Computed values

RPBE on rescaled PBEsol geometries predicts that the [1-10] step on the (110) surface of WSi2 (C11b structure, unreconstructed, one-layer-high step edge) (remark: not checked against measurements; not converged with the slab's thickness or the k-mesh; the unreconstructed terrace may be unstable against steps; not resolved from the numerical error) has a prefactor A of the repulsive energy per unit length A/w² between steps a distance w apart of -526 meV Å.
PBEsol predicts that the [0-11] step (for a miscut toward (100)) on the (211) surface of W (space group #229) (1 ML high, unreconstructed) (remark: not checked against measurements; fitted to a few narrow terraces) has a prefactor A of the repulsive energy per unit length A/w² between steps a distance w apart of -387 meV Å.